Calculated properties

Compound & Space group & Functional & Remark & Total magnetic moment per atom [μ_B/atom] \\
\hline
HfCoMgO$_4$ & P4$_1$22 & r²SCAN+U & - & 0.0 \\
Co16Al15B & Cmmm & DFT (r2SCAN) & - & 0.0 \\
AlAu$_2$Ir$_2$Ti$_2$ & I4/mmm & DFT (r2SCAN) & the magnetic order is undecided & 0.0 \\
NiBiKO$_3$ & P2$_1$/m & DFT (r2SCAN) & - & 0.0 \\